Crystal; Case; Theory; Remark; Result
reaction Mo(HN(CH3)2)(N(CH3)2)3(NH2)* → Mo(N(CH3)2)3(NH2)* + HN(CH3)2* on Mo/N-terminated β-Mo2N(001); -; rev-vdW-DF2; the barrier may be too low, as DFT didn't follow the whole path; "Mo-N distance in the transition state (breaking bond) 3.18 Å; magnitude of the transition state's imaginary frequency (rigid slab) 460 cm-1; net Bader charge on the adsorbate in the transition state -1.00 e; zero-point correction to the forward barrier -0.08 eV"
reaction Mo(N(CH3)2)4* + H* → Mo(N(CH3)2)3* + HN(CH3)2* on Si-terminated tetragonal MoSi2(112) precovered with 4.8 H per nm²; A = 1.65 nm²; rev-vdW-DF2; "the barrier may be too low, as DFT didn't follow the whole path; DFT didn't follow the whole path"; "Mo-N distance in the transition state (breaking bond) 2.20 Å; N-H distance in the transition state (forming bond) 1.49 Å; magnitude of the transition state's imaginary frequency (rigid slab) 1241 cm-1; net Bader charge on the adsorbate in the transition state -0.71 e; zero-point correction to the forward barrier -0.04 eV"